RbBiGeS$_{4}$ (No. 14) by rev-vdW-DF2 => enthalpy of formation -0.69 eV atom⁻¹
ScAlO$_{3}$ perovskite (No. 62) by LAK => effective isotropic shear modulus μ 132 GPa, isotropic Young's modulus 332 GPa, isotropic transverse contraction ratio 0.256, C11 459 GPa, C12 157 GPa, C13 135 GPa [observed: shear modulus 140 GPa (perovskite, isotropic aggregate value)]